tetragonal ordered FeGa0.5Al0.5 (P4/mmm) by r²SCAN => DOS at EF 0.20 per eV per atom
tetragonal ordered Sr1.5Ca0.5Zn (P4mm) by r²SCAN => DOS at EF 0.50 per eV per atom
tetragonal Fe2VTi3 (P4/mmm) by r²SCAN => DOS at EF 0.44 per eV per atom
tetragonal RhSr2N (P4/mmm) by r²SCAN+rVV10 => DOS at EF 0.46 per eV per atom